DFT results

Calculations on Zr5Fe4Cu (#123) with r2SCAN yield a formation energy of -0.05 eV per atom.